| compound | system | method | remark | result |
|---|---|---|---|---|
| surface-hydroxylated m-ZrO2(-111) (4.5 OH_br/nm²) | C atom (bonded to 3 C and Hf; one of 2 alike) of intact adsorbed Hf(MeCp)2Me(OMe), at a coverage of 0.75/nm² | HSE06 ΔSCF on r2SCAN+rVV10 geometries | its lab check passed, but had no case like this | binding energy E_b of the carbon 1s level with respect to the vacuum level of the surface without adsorbates (calibrated to one measured line) 289.43 eV |
| pristine MgO(100) | C atom (bonded to O and 2 C, and to O of the surface) of intact adsorbed hexafluoroacetylacetone (enol), at a coverage of 0.71/nm² | HSE06 ΔSCF on r2SCAN+rVV10 geometries | its lab check passed, but had no case like this; at best metastable, as a reacted form is lower; a bond of the surface opens | binding energy E_b of the carbon 1s level with respect to the vacuum level of the surface without adsorbates (calibrated to one measured line) 293.20 eV |
| hydroxylated monoclinic HfO2(-111), with 2.3 terminal OH and 2.3 bridging OH per nm² | C atom (in C5CrO5; bonded to O and Cr; C-O 1.14 Å, C-Cr 1.93 Å; one of 4 alike) of the adsorbed product of the step Cr(CO)6 → Cr(CO)5* + CO, coverage 0.76 per nm² | PBEsol ΔSCF on r2SCAN+rVV10 geometries | its lab check passed, but had no case like this; the product may have lower forms; less sure, as electrons probably drifted into a level that the hole pulls down | binding energy E_b of the carbon 1s level with respect to the vacuum level of the surface without adsorbates (calibrated to one measured line) 292.32 eV |
| bare Ta(110) | C atom (bonded to 3 H and N; one of 6 alike) of intact adsorbed HfCp(NMe2)3, coverage 0.81 per nm² | PBEsol ΔSCF on r2SCAN+rVV10 geometries | its lab check passed, but had no case like this; partly dissociated, with a bond stretched by over 18% | E_B(C 1s) (E_F = 0, calibrated to one experimental line) 285.65 eV |